Simulation summary

With r²SCAN, we obtain for beta-Mg₂P₂O₇ an ε_s of 8.3. In the lab, Mg2P2O7 (α, P21/c) shows a static permittivity of 6.1 (ceramic, microwave frequency).
With r²SCAN, we obtain for Al₃ScO₆ [P1] an ε_s of 5.9.
With r²SCAN+rVV10, we obtain for LaIO₄ [Cc] an ε_s of 19.4.
Calculations on BaSb₂Se₂S₂ [P1̄] with r²SCAN yield an ε_s of 12.0.
With r²SCAN, we obtain for BaLiF₃ [Pm3̄m] an ε_s of 13.1. In experiments on BaLiF3 (Pm-3m), the static permittivity is 11.71 (cubic).
With r²SCAN+rVV10, we obtain for BeBrCl [Cmc21] an ε_s of 4.6.
Calculations on MgHF [Cmmm] with HSE06 yield an ε_s of 7.3.
Calculations on Hf₇O₁₀F₈ [P2/m] with HSE06 yield an ε_s of 17.7.
With r²SCAN, we obtain for LaBN₂ [Cmc2₁] an ε_s of 21.4.
Calculations on PON [I2₁2₁2₁] with HSE06 yield an ε_s of 5.8.
Calculations on GaF₃ [Pm3̄m] with r²SCAN yield an ε_s of 5.9.
Calculations on GaInSe₃ [Cc] with r²SCAN yield an ε_s of 10.8.